Calculated properties

We ran DFT (PBEsol) on LiHf2Rh (Fm-3m) and found that its ΔEf is -0.3 eV atom⁻¹.

When P-4m2 Si3Ge(110) [diamond structure (100)] covered by Fm-3m RbF(100) is calculated with r2SCAN+rVV10, the W_sep is 0.487 J m⁻², the shortest nearest-neighbour distance across the interface is 1.82 Å and the interface dipole is -4.09 eV.